Calculated properties

According to GGA-PBEsol, Ca2CuAl2Si3 in P3m1, No. 156 has a formation energy of -0.33 eV/atom.
At the r2SCAN+rVV10 level, Li7O2Cl3 in I4/mmm, No. 139 shows a formation energy of -2.05 eV/atom.
According to r²SCAN, CoW3N6 in Cm, No. 8 has a formation energy of -0.13 eV/atom.
According to r²SCAN, VNi in Pmm2 has a formation energy of -0.11 eV/atom.
At the r²SCAN level, AlReO4 in P2/c, No. 13 shows a formation energy of -2.30 eV/atom.
According to r²SCAN, TlHf2S4 in P2/c, No. 13 has a formation energy of -1.56 eV/atom.
At the r2SCAN+rVV10 level, Hg2TaF6 in P-31m shows a formation energy of -2.66 eV/atom.
At the r²SCAN level, Ca11MoC24 in Pm, No. 6 shows a formation energy of -0.08 eV/atom.
At the r²SCAN level, Cr3Nb9S16 in P21 shows a formation energy of -1.25 eV/atom.
According to r²SCAN, RuPd7 in P63/mmc, No. 194 has a formation energy of 0.09 eV/atom.
At the r2SCAN+rVV10 level, IrCu3H6 in Im-3m, No. 229 shows a formation energy of 0.11 eV/atom.
At the r²SCAN level, Ag4Ru4O13 in F-43m, No. 216 shows a formation energy of -0.70 eV/atom.